Simulation summary

AlScN2 (P2/m), neutral Al vacancy (VAl) (site 1 of 2), 48-atom supercell, elemental reference states | AM05 (remark: doubtful: it includes the strain energy of another functional's geometry) | formation energy E_f: 7.22 eV
Ag2SrGeS3Se (P1), substitutional P impurity at the S site (PS) (site 3 of 3), 1 out of 12 | HSE06 hybrid DFT | calculated largest Eg near the Fermi energy: 1.128 eV | calculated energy gap between occupied and unoccupied states: 0.000 eV